Compound & Space group & System & Theory & Result \\
\hline
CrRu$_2$ (010) surface & Pnma & 8.0 Å thick & GGA-PBEsol & density of states within about 0.2 eV of the Fermi energy 1.063 states/eV per atom \\
InGeS3 & - & neutral Ge-on-S antisite (site 3 of 3) in a sheet, 30-atom cell & r2SCAN+D3(BJ)-ATM & computed largest E$_g$ near the Fermi energy 0.863 eV; computed E$_{LUMO}$ − E$_{HOMO}$ 0.863 eV \\
Co$_6$Ge$_2$Si & P$\bar{6}$2m & - & WC & net spin moment 0.60 Bohr magnetons per atom \\
Fe$_7$Co$_2$ (10$\bar{1}$0) surface & P$\bar{3}$m1 & 3.4 Å thick & r²SCAN & E$_{surf}$ 2.73 J m-2 \\
Cs$_2$PbZn$_2$S$_4$ & C2/m & point defect $\mathrm{Sb_{S}}$ (3-fold site), 1 of 12 replaced & HSE06 & computed largest E$_g$ near the Fermi energy 1.662 eV; computed E$_{LUMO}$ − E$_{HOMO}$ 0.507 eV; net spin magnetization integrated over the cell 1 μ_B; max. atomic spin moment m$_s$ 0.181 μ_B \\
CaMnF$_6$ & P312 & point defect $\mathrm{Sr_{Ca}}$, 1 of 6 replaced & HSE06 & substitutional energy -0.09 eV \\
Pb4F7I & Cmcm & - & DD-PBE0 & computed largest E$_g$ near the Fermi energy 4.552 eV; computed E$_{LUMO}$ − E$_{HOMO}$ 4.552 eV \\
BaZn2Sb2 & P-3m1 & (10-11) surface, 10.5 Å film & GGA-PBEsol & E$_{surf}$ 0.32 J m-2 \\